[GGA-PBE] TiSi3O8 (C2), at 9 GPa: mh* (harmonic average over directions) = 1.810 m0
[rev-vdW-DF2] Se5S (P1), -2% uniaxial strain along [001] (remark: doubtful): mh* (harmonic average over directions) = 0.269 m0
[GGA-PBEsol] YSc2In2N5 (Amm2): mh* (harmonic average over directions) = 0.327 m0, E − E(I4mm ordering) = -0.830 meV/atom
[GGA-PBEsol] HfSi2N4 (R3m), -1% biaxial strain in the (11-20) plane (remark: doubtful): mh* (harmonic average over directions) = 1.101 m0